DFT results

We ran HSE06 hybrid DFT on Sr3As2O8 (R-3m) and found that its calculated direct band gap is 6.25 eV, its calculated band-gap energy (incl. SOC) is 6.16 eV, its density is 4.93 g/cc and its energy relative to competing phases is -131 meV/atom.
When the (102) surface of Cu6Sn5 (C2/c) is calculated with BEEF-vdW, on RPBE's structures, the H adsorption energy (BEEF-vdW) is 0.00 eV.